{"compound": "OTi2Zr", "space_group": "Cmmm, No. 65", "system": "at the r2SCAN equilibrium geometry, lattice constants ordered c < a < b", "method": "HSE06", "average Fermi velocity [×10⁵ m/s]": 4.85}
{"compound": "amorphous Si3N4 with 4.3 NH2 and 4.3 NH per nm²", "system": "inhibitor layer of 1,2,4-triazole (bound by triazole + NH2* → C2H2N3* + NH3), 1.16 nm² cell", "method": "optB88-vdW//r2SCAN+rVV10", "remark": "r2SCAN+rVV10 missed its lab check on layers' densities and losses; one patch of a glass that a learned potential made; the slab has a lower form; this layer may not form", "reaction energy per newly adsorbed molecule as the surface density rises from 0 to 0.9 molecules/nm² [eV]": -0.57, "reaction energy per newly adsorbed molecule as the surface density rises from 0.9 to 1.7 molecules/nm² [eV]": -0.45, "reaction energy per newly adsorbed molecule as the surface density rises from 1.7 to 2.6 molecules/nm² [eV]": -0.18, "reaction energy per newly adsorbed molecule as the surface density rises from 2.6 to 3.4 molecules/nm² [eV]": -0.04, "reaction energy per newly adsorbed molecule as the surface density rises from 3.4 to 4.3 molecules/nm² [eV]": 0.04}